Q: What does vdW-DF3-opt1 give for triclinic HfNbSeSTe2 in P1, no. 1 (remark: doubtful: it includes the strain energy of another functional's geometry)?
A: The enthalpy of mixing ΔH_mix from the Cm end members HfNbSe2Te2 and HfNbS2Te2 is 1.627 meV per atom.